1. surface reaction Si3H8* → SiH3SiH2* + SiH3* over Si-terminated tetragonal MoSi2(112) pre-covered by 14.5 F atoms per square nanometre, 1.24 nm² cell: harmonic transition-state theory on optB88-vdW//rev-vdW-DF2 (remark: the same calculation in rev-vdW-DF2 missed its lab check on clean surfaces' barriers; the surface itself rearranges; the layer rearranges into a lower form than its reference; the layer has a lower arrangement that the search missed; counts from the reactant's rearranged layer; may include a further rebuilding of the surface; no saddle, and the path may rise further) log10(k_1/s⁻¹), forward step, T = 200 °C -12.3, log10(k_1/s⁻¹), forward step, T = 300 °C -7.6, log10(k_1/s⁻¹), forward step, T = 400 °C -4.3
2. bond-breaking step HCHO* → CH2* + oxygen adatom on rhodium (111) with a preadsorbed CH2CHCH2 density of 3.0 nm⁻², 1.01 nm² cell: harmonic transition-state theory on rev-vdW-DF2 (remark: this method missed its lab check on clean surfaces' barriers) log10(k_1/s⁻¹), forward step, T = 200 °C 1.9, log10(k_1/s⁻¹), forward step, T = 300 °C 3.9, log10(k_1/s⁻¹), forward step, T = 400 °C 5.4, log10 of the site-normalized backward rate constant in s⁻¹ at unit coverages, 300 °C 1.1
3. the reaction Ir(CH2CHCHCH2)(Cp)* + O* → Ir(Cp)* + CH2CHCHCH2O* on Ir(211) precovered with 7.7 O per nm², 1.82 nm² cell: harmonic transition-state theory on RPBE//rev-vdW-DF2 (remark: the barrier may be too high, as the path starts above the reactants' lowest state; the barrier may be too low, as DFT didn't follow the whole path; DFT didn't follow the whole path; may be too fast, as any rise to the separated fragments isn't counted) log10 of the site-normalized forward rate constant in s⁻¹ at unit coverages, 200 °C -3.5, log10 of the site-normalized forward rate constant in s⁻¹ at unit coverages, 300 °C -0.4, log10 of the site-normalized forward rate constant in s⁻¹ at unit coverages, 400 °C 1.7
4. reaction RuO(cymene)* → Ru(cymene)* + O* on Ru(10-15) precovered with 8.9 O per nm², 1.69 nm² cell, cymene: p-cymene: harmonic transition-state theory on r2SCAN+rVV10//rev-vdW-DF2 (remark: the same calculation in rev-vdW-DF2 missed its lab check on clean surfaces' barriers; the layer rearranges into a higher form than its reference, and a lower one may exist; the layer has a lower arrangement that the search missed; the search may have missed a lower arrangement of the layer) log10(k_1/s⁻¹), forward step, T = 200 °C 7.7, log10(k_1/s⁻¹), forward step, T = 300 °C 8.6, log10(k_1/s⁻¹), forward step, T = 400 °C 9.2
5. loss of one Cl atom from adsorbed AlH3Cl to the Al/Ru-terminated RuAl(110) surface, leaving AlH3* and Cl*: harmonic transition-state theory on RPBE//rev-vdW-DF2 (remark: the saddle is mainly another motion than the bond's breaking) log10(k_1/s⁻¹), forward step, T = 200 °C 10.8, log10(k_1/s⁻¹), forward step, T = 300 °C 11.1, log10(k_1/s⁻¹), forward step, T = 400 °C 11.4, log10 of the site-normalized backward rate constant in s⁻¹ at unit coverages, 300 °C 10.2
6. dissociation of adsorbed SiBr2N(CH3)2 into adsorbed SiBrN(CH3)2 and adsorbed Br on the Si-terminated (021) surface of C49-TiSi2 (indexed with a < c < b): harmonic transition-state theory on optB88-vdW//rev-vdW-DF2 (remark: the same calculation in rev-vdW-DF2 missed its lab check on barriers) log10(k_1/s⁻¹), forward step, T = 200 °C 11.2, log10(k_1/s⁻¹), forward step, T = 300 °C 11.4, log10(k_1/s⁻¹), forward step, T = 400 °C 11.5, log10 of the site-normalized backward rate constant in s⁻¹ at unit coverages, 300 °C 5.4
7. reaction Co(Me-amd)2* → Co(Me-amd)* + Me-amd* on Si-terminated CoSi2(111) precovered with 6.1 Co per nm², 1.49 nm² cell, Me-amd: N,N'-dimethylacetamidinate: harmonic transition-state theory on RPBE//rev-vdW-DF2 (remark: the barrier may be too high, as the path starts above the reactants' lowest state; DFT didn't follow the whole path; may be too fast, as any rise to the separated fragments isn't counted) log10(k_1/s⁻¹), forward step, T = 200 °C 6.5, log10(k_1/s⁻¹), forward step, T = 300 °C 7.8, log10(k_1/s⁻¹), forward step, T = 400 °C 8.7, log10 of the reaction probability per gas-surface collision at 300 °C -5.9
8. reaction Al(CH3)2Cl* → Al(CH3)2* + Cl* on Al-terminated θ-CuAl2(001) precovered with 3.8 (Cp) per nm², 1.83 nm² cell: harmonic transition-state theory on rev-vdW-DF2 (remark: this method missed its lab check on clean surfaces' barriers; the surface itself rearranges; an adsorbed state may be short-lived; the barrier may be far too high, as the path may not begin at the reactant's lowest pose; the layer rearranges into a higher form than its reference, and a lower one may exist; the search may have missed a lower arrangement of the layer; only an estimate, as no saddle converged; may be too fast, as any rise to the separated fragments isn't counted) log10(k_1/s⁻¹), forward step, T = 200 °C 0.0, log10(k_1/s⁻¹), forward step, T = 300 °C 2.2, log10(k_1/s⁻¹), forward step, T = 400 °C 3.7
9. bond-breaking step N2O* → NO* + nitrogen adatom on molybdenum (110) with a preadsorbed CH2CHCH2 density of 2.7 nm⁻², 1.12 nm² cell: harmonic transition-state theory on rev-vdW-DF2 (remark: this method missed its lab check on clean surfaces' barriers; an adsorbed state may be short-lived; it may split as it lands) log10(k_1/s⁻¹), forward step, T = 200 °C 7.5, log10(k_1/s⁻¹), forward step, T = 300 °C 8.4, log10(k_1/s⁻¹), forward step, T = 400 °C 9.1
10. splitting of chemisorbed CHCHNH2 into adsorbed CHCHNH and a hydrogen adatom on Al-terminated NiAl(100): harmonic transition-state theory on RPBE//rev-vdW-DF2 log10(k_1/s⁻¹), forward step, T = 200 °C 3.0, log10(k_1/s⁻¹), forward step, T = 300 °C 4.9, log10(k_1/s⁻¹), forward step, T = 400 °C 6.2, log10 of the site-normalized backward rate constant in s⁻¹ at unit coverages, 300 °C -0.4
11. the reaction CHOH* → HCO* + H* on Hf/N-terminated HfN(100): harmonic transition-state theory on rev-vdW-DF2 (remark: this method missed its lab check on barriers) log10(k_1/s⁻¹), forward step, T = 200 °C 7.3, log10(k_1/s⁻¹), forward step, T = 300 °C 8.2, log10(k_1/s⁻¹), forward step, T = 400 °C 8.8, log10 of the site-normalized backward rate constant in s⁻¹ at unit coverages, 300 °C -4.4
12. the reaction SiH3N(CH3)2* → N(CH3)2* + SiH3* on Si-terminated PtSi(011) (axes b < a < c) precovered with 3.8 CH3 per nm², 1.58 nm² cell: harmonic transition-state theory on r2SCAN+rVV10//rev-vdW-DF2 (remark: the same calculation in rev-vdW-DF2 missed its lab check on clean surfaces' barriers; may be too fast, as any rise to the separated fragments isn't counted) log10(k_1/s⁻¹), forward step, T = 200 °C 8.5, log10(k_1/s⁻¹), forward step, T = 300 °C 9.1, log10(k_1/s⁻¹), forward step, T = 400 °C 9.6
13. reaction CH* → C* + H* on Sc/Si-terminated ScSi(010) (axes c < a < b): harmonic transition-state theory on optB88-vdW//rev-vdW-DF2 (remark: the same calculation in rev-vdW-DF2 missed its lab check on barriers) log10(k_1/s⁻¹), forward step, T = 200 °C 1.2, log10(k_1/s⁻¹), forward step, T = 300 °C 3.2, log10(k_1/s⁻¹), forward step, T = 400 °C 4.7, log10 of the site-normalized backward rate constant in s⁻¹ at unit coverages, 300 °C 7.2
14. the reaction CHC* → C2* + H* on Al/Cu-terminated η2-CuAl(001) (axes b < c < a): harmonic transition-state theory on RPBE//rev-vdW-DF2 log10(k_1/s⁻¹), forward step, T = 200 °C 1.4, log10(k_1/s⁻¹), forward step, T = 300 °C 3.3, log10(k_1/s⁻¹), forward step, T = 400 °C 4.6, log10 of the site-normalized backward rate constant in s⁻¹ at unit coverages, 300 °C 6.6